Computed values

orthorhombic Ta-Nb-W compound Ta4Nb3W3 in Amm2
functional: PET-MAD-S 1.6 (machine-learned potential)
shear modulus (Hill average): 52.54 GPa
Young's modulus (Hill average): 141.1 GPa
highest zone-centre vibration of the computed cell: 193.5 cm⁻¹
energy of mixing from Ta2W3 and Ta2Nb3 in the I4/mmm structure: 0.490 meV/atom
Poisson's ratio (Hill average): 0.343
longitudinal speed of sound in a polycrystal: 3.851 km/s

orthorhombic VWCo2Ge2 (vanadium tungsten cobalt germanide) in Pmn21
functional: MACE-MPA-0 (machine-learned potential)
shear modulus (Hill average): 60.66 GPa
Young's modulus (Hill average): 166.7 GPa
highest zone-centre vibration of the computed cell: 291.9 cm⁻¹
energy of mixing from VCoGe and WCoGe in the Pnma structure: 3.878 meV/atom
Poisson's ratio (Hill average): 0.374
longitudinal speed of sound in a polycrystal: 5.339 km/s

tetragonal Pt-Pd-Ag compound PtPd4Ag4 in I4/mmm
functional: PET-OMAD-S (machine-learned potential)
shear modulus (Hill average): 52.17 GPa
Young's modulus (Hill average): 141.0 GPa
elastic constant C11: 238.2 GPa
elastic constant C12: 98.88 GPa
elastic constant C13: 137.9 GPa
elastic constant C33: 199.9 GPa

FePt2Ni2 in R3m
functional: PET-OMat-S (machine-learned potential)
shear modulus (Hill average): 86.28 GPa
Young's modulus (Hill average): 226.7 GPa
elastic constant C11: 342.3 GPa
elastic constant C12: 147.7 GPa
elastic constant C13: 123.9 GPa
elastic constant C33: 348.9 GPa

tetragonal ordered Cs0.5Rb0.5AuS2 in P4/m
functional: r2SCAN
shear modulus (Hill average): 13.59 GPa
Young's modulus (Hill average): 34.93 GPa
energy of mixing from RbAuS2 and CsAuS2 in the P4/mbm structure: 1.642 meV/atom
Poisson's ratio (Hill average): 0.285
longitudinal speed of sound in a polycrystal: 2.881 km/s
transverse speed of sound in a polycrystal: 1.578 km/s

cubic Li-Mo-Os-Al compound LiMoOsAl in F-43m
functional: MACE-MPA-0 (machine-learned potential)
shear modulus (Hill average): 96.19 GPa
Young's modulus (Hill average): 251.6 GPa
elastic constant C11: 302.3 GPa
elastic constant C12: 176.5 GPa
elastic constant C44: 127.9 GPa
Poisson's ratio (Hill average): 0.308

triclinic ordered Ta0.75Nb0.25Ir2 in P1
functional: PET-OMat-S (machine-learned potential)
shear modulus (Hill average): 141.3 GPa
Young's modulus (Hill average): 362.9 GPa
highest zone-centre vibration of the computed cell: 211.8 cm⁻¹
energy of mixing from TaIr2 and NbIr2 in the C2/m structure: -0.207 meV/atom
Poisson's ratio (Hill average): 0.284
longitudinal speed of sound in a polycrystal: 4.928 km/s

cubic Ca6Mg2N (calcium magnesium nitride) in Fm-3m
functional: PET-OMat-S (machine-learned potential)
shear modulus (Hill average): 10.66 GPa
Young's modulus (Hill average): 28.17 GPa
elastic constant C11: 31.95 GPa
elastic constant C12: 23.33 GPa
elastic constant C44: 19.22 GPa
Poisson's ratio (Hill average): 0.321

Nb4Cr3 in P6/mmm
functional: PET-OMat-S (machine-learned potential)
shear modulus (Hill average): 77.40 GPa
Young's modulus (Hill average): 206.5 GPa
elastic constant C11: 319.4 GPa
elastic constant C12: 161.6 GPa
elastic constant C13: 144.8 GPa
elastic constant C33: 324.4 GPa

monoclinic indium(II) selenide in C2/m
functional: r2SCAN+D3(BJ)
shear modulus (Hill average): 14.73 GPa
Young's modulus (Hill average): 37.42 GPa
Poisson's ratio (Hill average): 0.270

SrMg5Se2S4 in C2
functional: PET-OMAD-S (machine-learned potential)
shear modulus (Hill average): 41.76 GPa
Young's modulus (Hill average): 103.2 GPa
highest zone-centre vibration of the computed cell: 325.2 cm⁻¹
energy of mixing from SrMg5Se6 and SrMg5S6 in the C2/m structure: 9.986 meV/atom
Poisson's ratio (Hill average): 0.235
longitudinal speed of sound in a polycrystal: 5.904 km/s

trigonal Cd2HgSeTe2 in P3m1
functional: Stillinger-Weber (force field)
shear modulus (Hill average): 20.05 GPa
Young's modulus (Hill average): 52.45 GPa
elastic constant C11: 74.80 GPa
elastic constant C12: 32.55 GPa
elastic constant C13: 29.57 GPa
elastic constant C33: 77.36 GPa

cubic Mg-Y-Au-Cu compound MgYAuCu in F-43m
functional: SevenNet-0 (machine-learned potential)
shear modulus (Hill average): 8.88 GPa
Young's modulus (Hill average): 25.64 GPa
elastic constant C11: 90.84 GPa
elastic constant C12: 67.75 GPa
elastic constant C44: 7.44 GPa
Poisson's ratio (Hill average): 0.443

Co3NiCu4 in Fmm2
functional: EAM (force field)
shear modulus (Hill average): 62.42 GPa
Young's modulus (Hill average): 163.0 GPa
highest zone-centre vibration of the computed cell: 299.7 cm⁻¹
energy of mixing from NiCu and CoCu in the Pmma structure: 0.413 meV/atom
Poisson's ratio (Hill average): 0.306
longitudinal speed of sound in a polycrystal: 5.019 km/s

orthorhombic MnFeB3 (manganese iron boride) in Cmcm
functional: MACE-MPA-0 (machine-learned potential)
shear modulus (Hill average): 168.6 GPa
Young's modulus (Hill average): 405.3 GPa
Poisson's ratio (Hill average): 0.202
longitudinal speed of sound in a polycrystal: 8.361 km/s
transverse speed of sound in a polycrystal: 5.109 km/s
elastic Debye temperature: 863.3 K

Co3Ag2Cu2 in R3m
functional: MACE-MPA-0 (machine-learned potential)
shear modulus (Hill average): 49.78 GPa
Young's modulus (Hill average): 132.6 GPa
elastic constant C11: 235.0 GPa
elastic constant C12: 113.4 GPa
elastic constant C13: 71.75 GPa
elastic constant C33: 210.2 GPa

trigonal HgZn2Te3 (mercury zinc telluride) in P3m1
functional: Stillinger-Weber (force field)
shear modulus (Hill average): 18.12 GPa
Young's modulus (Hill average): 48.42 GPa
elastic constant C11: 79.51 GPa
elastic constant C12: 38.39 GPa
elastic constant C13: 33.67 GPa
elastic constant C33: 72.93 GPa

tetragonal Rh-Pd-Sn compound Rh2PdSn in I4/mmm
functional: PET-OMAD-S (machine-learned potential)
shear modulus (Hill average): 62.41 GPa
Young's modulus (Hill average): 169.4 GPa
elastic constant C11: 256.7 GPa
elastic constant C12: 140.5 GPa
elastic constant C13: 186.1 GPa
elastic constant C33: 253.2 GPa

Zr3Ti3Ge2Si in P-62m
functional: PET-MAD-S 1.6 (machine-learned potential)
shear modulus (Hill average): 62.20 GPa
Young's modulus (Hill average): 156.7 GPa
elastic constant C11: 187.9 GPa
elastic constant C12: 68.88 GPa
elastic constant C13: 76.90 GPa
elastic constant C33: 159.2 GPa

ZnNbF6 in P312
functional: SevenNet-0 (machine-learned potential)
shear modulus (Hill average): 14.51 GPa
Young's modulus (Hill average): 37.93 GPa
elastic constant C11: 41.90 GPa
elastic constant C12: 23.06 GPa
elastic constant C13: 25.07 GPa
elastic constant C33: 74.31 GPa

monoclinic Cs4AcY3Te8 (cesium actinium yttrium telluride) in C2/m
functional: MACE-MPA-0 (machine-learned potential)
shear modulus (Hill average): 14.78 GPa
Young's modulus (Hill average): 37.19 GPa
highest zone-centre vibration of the computed cell: 173.7 cm⁻¹
energy of mixing from CsAcTe2 and CsYTe2 in the P63/mmc structure: 11.31 meV/atom
Poisson's ratio (Hill average): 0.258
longitudinal speed of sound in a polycrystal: 2.989 km/s

Sr2PdCuAs2 in P-6m2
functional: MACE-MPA-0 (machine-learned potential)
shear modulus (Hill average): 32.26 GPa
Young's modulus (Hill average): 81.99 GPa
elastic constant C11: 125.5 GPa
elastic constant C12: 55.18 GPa
elastic constant C13: 31.32 GPa
elastic constant C33: 75.76 GPa

hexagonal Nb-Rh-Al compound Nb2RhAl3 in P63/mmc
functional: PBEsol
shear modulus (Hill average): 100.5 GPa
Young's modulus (Hill average): 252.9 GPa
elastic constant C11: 301.7 GPa
elastic constant C12: 87.37 GPa
elastic constant C13: 123.6 GPa
elastic constant C33: 301.1 GPa

tetragonal Ta-Co-Al compound TaCo4Al5 in P4/mmm
functional: PET-OMat-S (machine-learned potential)
shear modulus (Hill average): 97.49 GPa
Young's modulus (Hill average): 245.4 GPa
elastic constant C11: 276.1 GPa
elastic constant C12: 107.4 GPa
elastic constant C13: 131.4 GPa
elastic constant C33: 234.8 GPa

rhombohedral Cs3KNa2P3H3 in R3
functional: PBEsol
shear modulus (Hill average): 6.96 GPa
Young's modulus (Hill average): 17.96 GPa
highest zone-centre vibration of the computed cell: 2149 cm⁻¹
energy of mixing from CsNaPH and CsKPH in the P3m1 structure: 0.892 meV/atom
Poisson's ratio (Hill average): 0.289
longitudinal speed of sound in a polycrystal: 2.842 km/s

rhombohedral InAl6Sb7 (indium aluminum antimonide) in R3m
functional: PBEsol
shear modulus (Hill average): 27.66 GPa
Young's modulus (Hill average): 70.49 GPa
elastic constant C11: 93.85 GPa
elastic constant C12: 33.78 GPa

CoMg8 in P-62m
functional: PET-OMat-S (machine-learned potential)
shear modulus (Hill average): 19.30 GPa
Young's modulus (Hill average): 49.21 GPa
elastic constant C11: 63.73 GPa
elastic constant C12: 28.96 GPa
elastic constant C13: 21.26 GPa
elastic constant C33: 58.85 GPa

monoclinic SrLaCa2Au4Ga4 in C2/m
functional: SevenNet-0 (machine-learned potential)
shear modulus (Hill average): 15.97 GPa
Young's modulus (Hill average): 43.70 GPa
highest zone-centre vibration of the computed cell: 163.5 cm⁻¹
energy of mixing from SrCaAu2Ga2 and LaCaAu2Ga2 in the P-3m1 structure: 0.306 meV/atom
Poisson's ratio (Hill average): 0.369
longitudinal speed of sound in a polycrystal: 3.079 km/s

Mn4VFeGe2N2 in I422
functional: PET-OMat-S (machine-learned potential)
shear modulus (Hill average): 65.88 GPa
Young's modulus (Hill average): 162.5 GPa
highest zone-centre vibration of the computed cell: 595.3 cm⁻¹
energy of mixing from Mn2FeGeN and Mn2VGeN in the I4/mcm structure: 6.680 meV/atom
Poisson's ratio (Hill average): 0.234
longitudinal speed of sound in a polycrystal: 5.041 km/s

tetragonal ordered SrCaSi0.75Ge0.25 in I4mm
functional: r2SCAN
remark: doubtful: the differences between the cells may be largely numerical noise or rounding
shear modulus (Hill average): 20.45 GPa
Young's modulus (Hill average): 51.19 GPa

tetragonal Ba2CuSi2O7 in P-421m
functional: PBEsol
shear modulus (Hill average): 40.61 GPa
Young's modulus (Hill average): 106.0 GPa
elastic constant C11: 159.6 GPa
elastic constant C12: 77.76 GPa
elastic constant C13: 60.62 GPa
elastic constant C33: 116.5 GPa

Ag4AlGaB2S8 in C2
functional: PET-OMAD-S (machine-learned potential)
shear modulus (Hill average): 21.33 GPa
Young's modulus (Hill average): 58.94 GPa
highest zone-centre vibration of the computed cell: 632.7 cm⁻¹
energy of mixing from Ag2GaBS4 and Ag2AlBS4 in the I-4 structure: -0.069 meV/atom
Poisson's ratio (Hill average): 0.382
longitudinal speed of sound in a polycrystal: 4.927 km/s